La2FeAlO6 in I4/m, #87, (001) biaxial strain, ε_∥ = +3%, ε_⊥ = 0 / HLE17 (remark: not the ground state) / largest spin moment on one atom 4.006 μB
LaBiO2S in I4mm, #107 / SCAN+rVV10 / hole mass (harmonic mean over directions) 1.732 m_e
Mo3Ni in Pm-3n, on the lattice of Ta3Ni / HSE06 / spin polarisation near the Fermi level -9.49 % / largest spin moment on one atom 0.343 μB
SrScAgSe3 in Cmcm / PBEsol (remark: doubtful) / static permittivity 26.2